Computed values

MnFePdNi (space group Pmmm), at 3 GPa; PBEsol; density of states within about 0.4 eV of the Fermi level 0.906 states/eV per atom; largest spin moment on one atom 3.122 μB
RuCo2PtRh2Al6 (space group Pmm2, #25); HSEsol; density of states within about 0.4 eV of the Fermi level 0.231 states/eV per atom
pyrochlore PbSnO3, at p = 6 GPa; PBEsol; density of states within about 0.4 eV of the Fermi level 0.531 states/eV per atom
HfCoPdIn (space group F-43m, #216); r2SCAN; density of states within about 0.4 eV of the Fermi level 0.334 states/eV per atom
Ba3N2 (space group C2/m, #12); r2SCAN; density of states within about 0.4 eV of the Fermi level 0.493 states/eV per atom
ordered Hf0.125Ti0.875S (space group P-6m2, #187); WC (remark: doubtful: the average over energy may be far from the value at the Fermi level itself, and can even change the other way); density of states within about 0.4 eV of the Fermi level 0.329 states/eV per atom
CaCu2O3 (space group Pmmn, #59); r2SCAN; density of states within about 0.4 eV of the Fermi level 0.281 states/eV per atom
Ti3RuCoCu (space group P4mm, #99); MS-PBEl; density of states within about 0.4 eV of the Fermi level 0.853 states/eV per atom